Simulation summary

We ran LAK on a neutral Ga vacancy in LiCd2GaS4 (space group I-42m) (32-atom cell) and found that its calculated largest spacing between adjacent energy levels near the Fermi level is 2.122 eV and its calculated energy gap between occupied and unoccupied states is 0.346 eV. We ran r2SCAN on the silver bismuth zirconium sulfide Ag$_{3}$Bi$_{3}$ZrS$_{8}$ (space group R$\bar{3}$m, No. 166) and found that its calculated largest spacing between adjacent energy levels near the Fermi level is 1.058 eV and its calculated energy gap between occupied and unoccupied states is 1.058 eV. When substitutional titanium on the magnesium site (Ti$_\text{Mg}$) in AlB2-type MgB$_{2}$ (space group P6/mmm, No. 191) (1 out of 8) is calculated with LAK, the average DOS within approximately ±0.4 eV of the Fermi level is 0.220 states/eV per atom. We ran rVV10 on a 2D form of PtSSe (space group P$\bar{3}$m1, No. 164) (2 monolayers) (remark: doubtful) and found that its ionisation energy is 6.06 eV. When the (11-20) surface of Ca4S3 (space group R-3m) (9.9 Å film) is calculated with LDA, the average DOS within approximately ±0.2 eV of the Fermi level is 0.348 states/eV per atom. When the hafnium zirconium nitride HfZr$_{2}$N (space group C2/m, No. 12) is calculated with r2SCAN, the length of lattice vector a is 5.504 Å, the lattice constant b is 9.877 Å, the length of lattice vector c is 3.352 Å, the density ρ is 8.611 g/cm3, the mean NN distance is 2.228 Å and the Hf–neighbour distance averaged over the 2 closest atoms is 2.184 Å. We ran PBEsol on Mn substituting for Cu (5-fold site) in Sr2AgCu3P4 (space group C222) (1 in 9) and found that its ΔE$_{sub}$ is -0.68 eV. We ran PBEsol on the (110) surface of Ag4Zn5Al (space group P4/mmm) (3.9 Å film) and found that its workfunction is 4.40 eV.